Computed values

r2SCAN with HSE06 band edges run on cassiterite (SnO2), point defect W_i (remark: a lower state may be missing; an unsure finite-size correction; the guest may have taken a host atom's site; such peaks were too low in GaN) finished: vertical emission energy for radiative electron capture by the +6 state = 1.01 eV
r2SCAN with HSE06 band edges run on wurtzite BeO (P63mc), interstitial F (remark: a lower state may be missing; such peaks were too low in GaN) finished: vertical emission energy for radiative electron capture by the 0 state = 3.57 eV